{"formula": "a-Zr₀.₆₃Si₀.₂₉Y₀.₀₈Ox", "xc": "r2SCAN+rVV10", "remark": "a learned potential made the glass", "harmonic lattice specific heat C_V at 500 K [kJ/(kg K)]": 0.612, "harmonic lattice specific heat C_V at 600 K [kJ/(kg K)]": 0.638}